{"compound": "Ga-Zn-O in the amorphous phase (Ga:Zn at. ratio 2:1)", "system": "Ga atom (bonded to 4 O; 3.05 Å from the defect) at an O vacancy (charge +2; the missing O was bonded to 2 Ga and 1 Zn; nearest metals Ga at 2.0 Å, Ga at 2.4 Å, Zn at 2.9 Å, Ga at 3.0 Å and Zn at 3.7 Å)", "method": "HSE06 on r²SCAN geometries", "remark": "such values missed their lab check; a learned potential made the glass; includes a lasting rearrangement of the glass", "quadrupole coupling C_Q of ⁷¹Ga [MHz]": -15.1}
{"compound": "amorphous Ga-Zn oxide (Ga:Zn = 5:1)", "system": "Ga atom (bonded to 5 O; to 6 O without the defect; 3.93 Å from the defect) at an O vacancy (charge 0; the missing O was bonded to 1 Ga and 2 Zn; nearest metals Ga at 1.5 Å, Zn at 1.6 Å, Zn at 2.5 Å, Ga at 3.2 Å and Ga at 3.5 Å)", "method": "LAK on r²SCAN geometries", "remark": "such values missed their lab check; a learned potential made the glass", "quadrupole coupling C_Q of ⁷¹Ga [MHz]": -21.2}
{"compound": "In-Ga-O in the amorphous phase (In:Ga at. ratio 1:5)", "system": "Ga atom (with a share of the trapped electrons; neighbours O at 1.90, 1.91 and 1.92 Å; H at 2.17 Å; nearest metal Ga at 2.38 Å; 1.44 Å from the defect) at an O vacancy holding one H (charge -1; as H on metal; the missing O was bonded to 1 In and 2 Ga; nearest metals Ga at 1.4 Å, Ga at 1.6 Å, In at 2.4 Å, Ga at 2.8 Å and Ga at 3.4 Å)", "method": "LAK on r²SCAN geometries", "remark": "such values missed their lab check; a learned potential made the glass; metals trap two of the electrons, and in HSE06 such forms are almost never as stable as charge +1", "quadrupole coupling C_Q of ⁷¹Ga [MHz]": -28.8, "field-gradient asymmetry η": 0.30}
{"compound": "amorphous In-Ga oxide (In:Ga = 1:2)", "system": "Ga atom (bonded to 4 O; 3.48 Å from the defect) at an O vacancy (charge +2; the missing O was bonded to 1 In and 3 Ga; nearest metals Ga at 1.8 Å, Ga at 2.3 Å, In at 2.8 Å, Ga at 3.2 Å and Ga at 3.5 Å)", "method": "HSE06 on r²SCAN geometries", "remark": "such values missed their lab check; a learned potential made the glass", "quadrupole coupling C_Q of ⁷¹Ga [MHz]": -13.3}
{"compound": "non-crystalline In–Ga–Zn oxide with [In]:[Ga]:[Zn] = 1:4:1", "system": "Ga atom (bonded to 5 O; 2.80 Å from the defect) at interstitial H (charge +1; as a hydroxyl; nearest metals Ga at 2.5 Å, Ga at 2.5 Å, Ga at 2.8 Å, Ga at 2.8 Å and In at 3.0 Å)", "method": "r2SCAN meta-GGA", "remark": "such values missed their lab check; a learned potential made the glass", "quadrupole coupling C_Q of ⁷¹Ga [MHz]": -9.4, "field-gradient asymmetry η": 0.57}
{"compound": "amorphous Ga-Zn oxide (Ga:Zn = 1:1)", "system": "Ga atom (with a share of the trapped electrons; neighbours O at 1.86, 1.91 and 1.91 Å; nearest metal Zn at 2.57 Å; 1.55 Å from the defect) at an O vacancy (charge 0; the missing O was bonded to 1 Ga and 2 Zn; nearest metals Ga at 1.5 Å, Zn at 1.6 Å, Zn at 1.7 Å, Zn at 3.5 Å and Zn at 3.6 Å)", "method": "HSE06 on r²SCAN geometries", "remark": "such values missed their lab check; a learned potential made the glass", "quadrupole coupling C_Q of ⁷¹Ga [MHz]": -22.6, "field-gradient asymmetry η": 0.47}
{"compound": "amorphous-phase Ga2O3", "system": "Ga atom (bonded to 5 O; 3.74 Å from the defect) at an O vacancy (charge +2; the missing O was bonded to 3 Ga; nearest metals Ga at 2.2 Å, Ga at 2.5 Å, Ga at 2.5 Å, Ga at 3.0 Å and Ga at 3.6 Å)", "method": "LAK on r²SCAN geometries", "remark": "such values missed their lab check; a learned potential made the glass; the sign means little, as η is near 1", "quadrupole coupling C_Q of ⁷¹Ga [MHz]": -5.7}